Ag2Pb2S3 (No. 12), on the lattice of Na2Pb2S3 by LC-ωPBE -> calculated direct band gap 5.963 eV
SbInTe2 (No. 166) by BEEF-vdW -> volume per atom 34.5 Å^3/atom
B7N6Sb (No. 160) by LDA (remark: doubtful: it includes the strain energy of another functional's geometry) -> ΔE_f -0.95 eV/atom
scheelite-type BaWO4 (No. 88), -1% biaxial strain in the (001) plane by PBEsol -> energy difference ΔE with respect to the unstrained lattice 1.165 meV/atom, average of the two in-plane principal stresses (tension taken as positive) -1.149 GPa
MgNiO2 (I41/amd), -1% biaxial strain in the (001) plane by rigid-ion Morse (force field) (remark: not the ground state) -> volume per atom 9.2 Å^3/atom
Sr2PbO4 (No. 64) by PBEsol (remark: doubtful) -> hole effective mass m_h* harmonically averaged over directions 0.753 m0
Fe3PbSi2 (No. 187) by PBEsol+DMFT -> largest local d moment surviving at long times in the paramagnet 1.345 Bohr magnetons, largest instantaneous d-shell moment m_inst 2.085 Bohr magnetons, mass enhancement factor 3.340
LaY4Au (No. 123) by r²SCAN (remark: doubtful) -> basal-plane ρ_e-ph at room temperature 106.2 uOhm cm, phonon-limited electrical resistivity ρ_c at room temperature 124.2 uOhm cm, total EPC strength λ 1.087, electron mean free path at room temperature 1.350 nm
Si11C (No. 156) by GFN1-xTB (tight binding) -> volume per atom 20.2 Å^3/atom
Al3GaP2AsSb (No. 25) by SCAN -> ΔE_f -0.46 eV/atom
Sr3Y2O6 (No. 139), on the lattice of Sr3Sc2O6 by r²SCAN -> average nearest-neighbour interatomic distance 2.163 angstrom, average distance from the Y site to its 5 nearest neighbors 2.091 angstrom
MgBeZn4Te6 (No. 156) by LAK (remark: doubtful: it includes the strain energy of another functional's geometry) -> ΔE_f -0.59 eV/atom
CsNa2Bi (Pmmn) by HSE06 -> unit-cell edge length a 5.512 angstrom, b-axis lattice constant 7.658 angstrom, cell length c 7.841 angstrom, crystallographic density D_x 3.892 g/cm3, average nearest-neighbour interatomic distance 3.449 angstrom, shortest Cs–neighbor distance in the first coordination shell 4.100 angstrom
HfPtNiGa (No. 216) by r²SCAN -> ΔE_f -0.73 eV/atom
Zr3Sc3Ru2Pt4 (I4/mmm) by rev-vdW-DF2 (remark: doubtful: it includes the strain energy of another functional's geometry) -> ΔE_f -0.97 eV/atom
HgMg3Te4 (Amm2), +2% uniaxial strain along [001], other dimensions held by PBEsol (remark: without LO-TO splitting) -> highest-frequency Γ mode without LO–TO splitting 271 cm⁻¹